Calculated properties

With GGA-PBE, we obtain for Ag3CuNi2Sn2 (#115) (under biaxial strain of +1.6% in the (001) plane) a computed band gap of 0.00 eV. With GGA-PBE, we obtain for InSc2N3 (#164) a computed minimum direct band gap of 2.108 eV. With PBE+D3, we obtain for SiO2 (P6222) (+1.6% biaxial strain in the (10-10) plane) a computed band gap of 5.38 eV. Experimentally, unstrained SiO2 (quartz, P3121) has a band gap of 9.0 eV (approximate). With SevenNet-0 (machine-learned potential), we obtain for Sr3ZrRuO7 (#107) a heat of formation of -2.55 eV atom⁻¹. Calculations on RbPbI2Br (#47) (under 3 GPa) with GGA-PBEsol yield a computed minimum direct band gap of 1.915 eV. With HSEsol, we obtain for an ultrathin sheet of SnO (+4.8% uniaxial strain along the shortest lattice vector) a conduction band minimum below the vacuum level of 2.23 eV. Calculations on Y2Cl3 (#12) with PET-OMat-S+D3(BJ) (machine-learned potential) yield a mean atomic volume of 25.4 Å^3/atom. With PET-OMat-S+D3(BJ) (machine-learned potential), we obtain for In2GaAlP4 (#115) (at the lattice parameters of In2GaAlAs4) a Hill shear modulus of 36.12 GPa, a modulus of elasticity (Hill average) of 83.80 GPa, a C11 of 94.56 GPa, a C12 of 5.25 GPa, a C13 of 23.40 GPa and a C33 of 76.30 GPa. Calculations on LuTaO4 (#115) (under 4.5 GPa) with GGA-PBEsol yield an a-axis length of 3.508 angstrom, a unit-cell edge length c of 5.171 angstrom, a mass density of 10.96 g/cm³, a mean nearest-neighbor separation of 2.065 angstrom and a mean distance between the lutetium site and the 8 closest atoms of 2.247 angstrom. Measurements on LuTaO4 (phase not stated) at ambient pressure find a density of 9.75 g/cm³. Calculations on Ru2Ni (#194) with SevenNet-l3i5 (machine-learned potential) yield a compression modulus of 227 GPa. Calculations on TaNb3As2P2 (Cm) (-2.4% uniaxial strain along [010]) with GGA-PBE yield a ΔE vs. the undeformed cell of 6.455 meV per atom and a stress along the uniaxial loading direction (positive for tension) of -5.186 GPa. With HSE, we obtain for ScN (#225) (at the lattice parameters of InN) a computed band gap of 1.14 eV. In experiments on unstrained ScN (Fm-3m), the band gap is 0.9 eV.